Computed values

r²SCAN+rVV10//rev-vdW-DF2 run on the reaction Ni(CH2CHCH2)2* + H* → Ni(CH2CHCH2)* + CH3CHCH2* on Si-terminated NiSi2(111) (remark: the same calculation in rev-vdW-DF2 missed its lab check; the saddle is only one stage's, and another may be higher; DFT didn't follow the whole path) finished: activation barrier from reactants adsorbed at infinite separation = 0.81 eV
HSE06 on r²SCAN geometries run on amorphous multicomponent oxide with In, Ga and Zn cations in a mole ratio of 2:1:1, In atom (bonded to 5 O; 3.50 Å from the defect) at an O vacancy holding two H (charge 0; as two H on metals; the missing O was bonded to 2 In and 2 Zn; nearest metals Zn at 2.0 Å, In at 2.1 Å, In at 2.2 Å, Zn at 2.5 Å and Zn at 3.4 Å) (remark: such values missed their lab check, which had only other elements; a learned potential made the glass; the sign means little, as η is near 1) finished: C_Q (e²qQ/h) of ¹¹⁵In = -174 MHz